Task: estimate the HSE06 result for Cs3 Ir1 Li1 O4 (C2/c).
Answer: computed E_g^dir 2.55 eV